{"compound": "HfTe2Cl2", "space_group": "C2/m", "system": "(001) surface, 12.9 Å film", "method": "DFT (r2SCAN)", "remark": "doubtful: it includes the strain energy of another functional's geometry", "surface energy σ [J/m²]": 0.0}
{"compound": "orthorhombic Pt2Mg5Ba(010) surface", "space_group": "Immm, orthorhombic", "system": "4.1 Å slab", "method": "DFT (PBEsol)", "surface energy σ [J/m²]": 0.8}
{"compound": "monoclinic YHOSe(010) surface", "space_group": "P21/m, monoclinic", "system": "5.9 Å slab", "method": "DFT (r2SCAN)", "surface energy σ [J/m²]": 0.7}
{"compound": "cubic AlAg(001) surface", "space_group": "Fd-3m, cubic", "system": "4.0 Å slab", "method": "EAM (force field)", "surface energy σ [J/m²]": 1.1}